We ran HSE06+SOC on AlAs/Ge on GaAs0.5P0.5(110) and found that its hole barrier from the first layer into the second is -1.27 eV, its calculated first layer's gap is 1.70 eV and its calculated second layer's gap is 0.556 eV. As measured, the interface of Ge with AlAs has a valence band offset of 0.93 eV (Ge's edge is the higher, 300 K).
When A15 W(110) deposited on SiB3(010) is calculated with r2SCAN+rVV10 (remark: this method failed a lab check: work of separation), the work of separation is 4.76 J/m².
We ran r2SCAN+rVV10 on BaZrN2(001) deposited on Na2PtO2(001), coincidence cell 2 and found that its work of separation is 0.738 J/m², its shortest distance across is 2.44 Å and its interface dipole is -0.00951 eV.
We ran r2SCAN meta-GGA on tetragonal CaNiN (0 0 1) (space group #131) (NM calculation) and found that its surface energy is 1.45 J/m2.